Calculated properties

Crystal & Space group & Case & Method & Remark & Result \\
\hline
Sc0.5Y0.5Ge & Cmcm, #63 & random solid solution & r²SCAN & - & average volume per atom 20.9 Å^3/atom \\
ordered SnSe0.75S0.25 & Pm, #6 & (10-1) slab, terminated by Sn over Se and S, from the bulk band edges & r2SCAN+rVV10 & - & VBM depth below vacuum 4.96 eV \\
GaInO4Zn & P2/m, #10 & Li(Zn)-F(O) associate, an ordered alloy & PBE0 & - & Eb ((F(O)-Li(Zn))[+2] from F(O)[+1] + Li(Zn)[+1], energy released on pairing) 0.10 eV; Eb ((F(O)-Li(Zn))[+1] from F(O)[+1] + Li(Zn)[0], energy released on pairing) 0.24 eV; Eb ((F(O)-Li(Zn))[0] from F(O)[+1] + Li(Zn)[-1], energy released on pairing) 0.67 eV \\
CdHg2MgTe4 & I-42m, #121 & point defect Li(Mg) & HSE06 & further charges may be stable & (+1/-1) thermodynamic transition level above the valence band edge 0.12 eV; (+1/-1) thermodynamic transition level below the conduction band edge 0.99 eV \\
ZnMoO4 & P2/c & (001) surface, ending in O over O and ZnMo, from the bulk band edges & r²SCAN & - & electron affinity (EA) 5.78 eV \\
AlS3Y & Pnma, #62 & (010) slab, terminated by a half layer of Al over S, from the bulk band edges & HSE06 & - & electron affinity (EA) 3.17 eV \\
Mo2O4(P2O7) & Pnma & interstitial H & HSE06 & - & (+1/0) thermodynamic transition level above the valence band edge 3.05 eV; (+1/0) thermodynamic transition level below the conduction band edge 1.17 eV \\
zinc blende SZn & - & interstitial As (As(i)) diffusion, q = -1 & r²SCAN & this method missed its lab check & barrier to long-range migration in 3D 0.59 eV \\